Calculated properties

VYSi2(010) slab (Pmc2_1, orthorhombic), 16.1 Å thin film by LDA (remark: doubtful: it includes the strain energy of another functional's geometry) => surface formation energy 1.82 J/m^2
InGaAsSb (P3m1), (11-20) surface, 6.4 Å film by PET-OMat-S (machine-learned potential) => surface formation energy 0.29 J/m^2
ordered W0.5Mo0.5Si2(100) slab (C2/m, monoclinic), 3.9 Å thin film by WC (remark: doubtful: it includes the strain energy of another functional's geometry) => surface formation energy 2.54 J/m^2
AgBaAs(11-20) slab (P6_3/mmc, hexagonal), 4.5 Å thin film by MACE-MPA-0 (machine-learned potential) => surface formation energy 0.65 J/m^2
PtRu2(110) slab (C2/m, monoclinic), 10.4 Å thin film by PBEsol => surface formation energy 3.23 J/m^2
ordered CoSi0.25Ge0.75(010) slab (Cm, monoclinic), 9.1 Å thin film by SevenNet-l3i5 (machine-learned potential) => surface formation energy 1.49 J/m^2
L12 Co3Ta(111) slab, 4.1 Å thin film by PBEsol => surface formation energy 3.02 J/m^2
InGaS2 (Pmn21), (100) surface, 3.8 Å film by rev-vdW-DF2 (remark: doubtful: it includes the strain energy of another functional's geometry) => surface formation energy 0.37 J/m^2